Calculations on Hf3TiCr2Si4 (Amm2) with optB86b-vdW yield a density of states within about 0.4 eV of the Fermi energy of 0.561 states/eV per atom.

Calculations on HfSnS2Te2 (Imma) with PBEsol yield a density of states within about 0.4 eV of the Fermi energy of 0.305 states/eV per atom.

Calculations on NbZn3 (P-6m2) with r²SCAN+D3(BJ)-ATM+SOC yield a density of states within about 0.4 eV of the Fermi energy of 0.545 states/eV per atom.

Calculations on silver at the gold position in L10 AuCu (sublattice concentration 1/16) with HSE06 yield a density of states within about 0.4 eV of the Fermi energy of 0.218 states/eV per atom.

With LDA, we obtain for sulfur at the selenium position (site 3 of 3) in WSe6ICl6 (P-1) (sublattice concentration 1/12) a density of states within about 0.4 eV of the Fermi energy of 0.555 states/eV per atom.

With OFR2, we obtain for LaYIn6 (P-6m2) a density of states within about 0.4 eV of the Fermi energy of 0.397 states/eV per atom.

Calculations on gallium at the arsenic position in Ni2As (Fm-3m) (dopant: Ga, 6.25%) with r2SCAN yield a density of states within about 0.4 eV of the Fermi energy of 0.786 states/eV per atom.

Calculations on aluminum at the cadmium position in Ba2Cd (I4/mmm) (sublattice concentration 1/9) with PBEsol yield a density of states within about 0.4 eV of the Fermi energy of 0.997 states/eV per atom.

Calculations on Hf2Pt2Se5Te3 (Pm) with HSE06+D3(BJ) (remark: doubtful: the average over energy may be far from the value at the Fermi level itself, and can even change the other way) yield a density of states within about 0.4 eV of the Fermi energy of 0.102 states/eV per atom.

Calculations on Ca2RuCoSn4 (Pm) with optB88-vdW yield a density of states within about 0.4 eV of the Fermi energy of 0.595 states/eV per atom.

With PBEsol, we obtain for manganese at the chromium position in MgCrIn5 (P4/mmm) (sublattice concentration 1/4) a density of states within about 0.4 eV of the Fermi energy of 0.479 states/eV per atom, a spin polarization near the Fermi level of 4.25 %, a total magnetization of the cell of 0.178 Bohr magnetons and a largest on-site spin moment of 3.412 Bohr magnetons.

With HSE06, we obtain for Zr2ZnN (Cmcm) a density of states within about 0.4 eV of the Fermi energy of 0.349 states/eV per atom.